DFT results

| Formula | Symmetry | Functional | E_hull [meV atom⁻¹] | Atomization energy per atom [eV per atom] | ρ [g/cm3] |
|---|---|---|---|---|---|
| Sr₅Ca₃Si₄ | Pm | r2SCAN | 4 | 3.35 | 2.99 |